Computed values

Compound  Symmetry  Case  Method  Result
tetragonal Cr4AgZnS8  I-4m2, no. 119  neutral Ag on the Cr site, 28-atom simulation cell  vdW-DF-C09  density of states N(E) averaged over approximately EF ± 0.4 eV 0.421 states/eV per atom; spin polarization ratio near the Fermi energy 58.20 %; net spin magnetic moment per cell 17.5 Bohr magnetons; maximum spin magnetic moment on a single atom 2.681 Bohr magnetons
orthorhombic Zr3Ga5(100) surface  Cmcm, no. 63  8.8 Å thick  r2SCAN  vacuum work function 3.92 eV